{"compound": "ordered In0.25Al0.75As", "space_group": "#215", "system": "substitutional La on the Al site (LaAl), an ordered alloy", "method": "DD-RSH-CAM", "shortest La–As bond length, q = +1 [angstrom]": 2.84, "off-center distance of the La dopant, charge state +1 [angstrom]": 0.60, "shortest La–As bond length, q = 0 [angstrom]": 2.84, "off-center distance of the La dopant, charge state 0 [angstrom]": 0.08}